RPBE//rev-vdW-DF2 run on SiH(CH3)3(a) → SiH(CH3)2(a) + CH3(a) on Mo(110) precovered with 4.5 × 10¹⁴ N(CH3)2/cm², A = 1.12 nm² (remark: the layer rearranges into a higher form than its reference, and a lower one may exist; the barrier may be too low, as DFT didn't follow the whole path) finished: transition-state energy referenced to the vapour-phase reactant = 3.08 eV
rev-vdW-DF2 run on the reaction CH3OH* → CH3O* + H* on Rh(211) precovered with 1.7 (EtCp) per nm², 1.78 nm² cell (remark: this method missed its lab check on clean surfaces' barriers; any barrier to entering the layer is left out) finished: transition-state energy referenced to the vapour-phase reactant = -0.19 eV
RPBE//rev-vdW-DF2 run on Ir(acac)3* → Ir(CH3C(O)CC(CH3)O)(acac)2* + H* step on iridium (111) bearing 15.5 adsorbed Zn atoms per nm², 1.61 nm² cell, acac: acetylacetonate (remark: the barrier may be too high, as the path starts above the reactants' lowest state) finished: transition-state energy referenced to the vapour-phase reactant = 4.87 eV
RPBE//rev-vdW-DF2 run on Ru(dmbd)(CO)3* → Ru(CH3C(CH2)C(CH2)CH2)(CO)3* + H* step on a ruthenium(10-15) surface precovered with 5.9 CO per nm², 1.69 nm² cell, dmbd: 2,3-dimethylbutadiene (remark: any barrier to entering the layer is left out) finished: transition-state energy referenced to the vapour-phase reactant = 0.15 eV
optB88-vdW//rev-vdW-DF2 run on reaction Ni(tmeda)Cl2* → Ni(tmeda)Cl* + Cl* on Al/Ni-terminated NiAl(110) precovered with 3.0 CH3CH(CH2)CH3 per nm², 1.64 nm² cell, tmeda: tetramethylethylenediamine (remark: the same calculation in rev-vdW-DF2 missed its lab check on clean surfaces' barriers; the barrier may be far too high, as the path may not begin at the reactant's lowest pose; any barrier to entering the layer is left out) finished: transition-state energy referenced to the vapour-phase reactant = -1.03 eV
RPBE//rev-vdW-DF2 run on NbSi2(10-12) surface reaction Si2Cl6* → SiCl2SiCl3* + Cl* (Si-terminated slab, 13.7 at./nm² of preadsorbed Si), A = 1.53 nm² (remark: the layer has a lower arrangement that the search missed) finished: transition-state energy referenced to the vapour-phase reactant = 0.93 eV
RPBE//rev-vdW-DF2 run on SiHI3* → SiI3* + H* on Si-terminated HfSi(210) (b < c < a) (remark: it probably has a faster way to split; only an estimate, as no saddle converged; further bonds break past the saddle) finished: transition-state energy referenced to the vapour-phase reactant = -0.10 eV
optB88-vdW//rev-vdW-DF2 run on AlCl3* → AlCl2* + Cl* over Al-terminated RuAl(100) in the presence of 2.5 acetylacetonate (acac) per nm², 1.61 nm² cell, acac: acetylacetonate (remark: the same calculation in rev-vdW-DF2 missed its lab check on clean surfaces' barriers; the saddle has no imaginary mode on a rigid slab; any barrier to entering the layer is left out) finished: transition-state energy referenced to the vapour-phase reactant = -2.11 eV
RPBE//rev-vdW-DF2 run on the reaction AlCl3* → AlCl2* + Cl* on Al/Sc-terminated Al3Sc(111) precovered with 2.5 acac per nm², 2.03 nm² cell, acac: acetylacetonate (remark: the barrier may be too high, as the path starts above the reactants' lowest state) finished: transition-state energy referenced to the vapour-phase reactant = -0.49 eV
RPBE//rev-vdW-DF2 run on reaction Si2Cl6* → 2 SiCl3* on Si/Ti-terminated C54-TiSi2(131) (axes a < b < c) (remark: the path may rise further; only an estimate, as no saddle converged) finished: transition-state energy referenced to the vapour-phase reactant = 0.99 eV
RPBE//rev-vdW-DF2 run on reaction CoCp(CO)2* → Co(cyclo[CCHCHCHCH])(CO)2* + H* on Co/Si-terminated CoSi(100) precovered with 6.4 Cl per nm², A = 1.56 nm² (remark: any barrier to entering the layer is left out) finished: transition-state energy referenced to the vapour-phase reactant = 1.96 eV
rev-vdW-DF2 run on the reaction SiH2I2* → SiH2I* + I* on Si-terminated CoSi2(111) precovered with 3.4 acac per nm², 1.49 nm² cell, acac: acetylacetonate (remark: this method missed its lab check on clean surfaces' barriers; the layer has a lower arrangement that the search missed; the surface itself rearranges; counts from the reactant's rearranged layer; the top may be too high, as its layer is in a higher form than the reactant's; the barrier may be too low, as DFT didn't follow the whole path; a lower path may have been missed) finished: transition-state energy referenced to the vapour-phase reactant = 0.43 eV
optB88-vdW//rev-vdW-DF2 run on SiH2Cl2* dissociation to SiHCl2* + H* on the (111) face of Si-terminated NiSi2 carrying 1.7 PF3 per nm², A = 1.15 nm² (remark: the same calculation in rev-vdW-DF2 missed its lab check on clean surfaces' barriers) finished: transition-state energy referenced to the vapour-phase reactant = -0.02 eV, ΔE_a,app (covered − clean), with gas-phase reference states = -0.12 eV
RPBE//rev-vdW-DF2 run on H transfer to the surface (W(CH3)6* → W(CH2)(CH3)5* + H*) on the Si-terminated (112) slab of tetragonal WSi2 with a preadsorbed I layer of 4.8 atoms nm⁻², A = 1.24 nm² (remark: the surface itself rearranges; the layer rearranges into a higher form than its reference, and a lower one may exist; a lower path, on which other bonds change too, may exist; only an estimate, as no saddle converged) finished: transition-state energy referenced to the vapour-phase reactant = 4.12 eV
rev-vdW-DF2 run on reaction Al(N(CH3)2)2(Cp)* → Al(N(CH3)2)2* + (Cp)* on Al/Cu-terminated θ-CuAl2(101) (remark: this method missed its lab check; the saddle has no imaginary mode on a rigid slab) finished: transition-state energy referenced to the vapour-phase reactant = -2.04 eV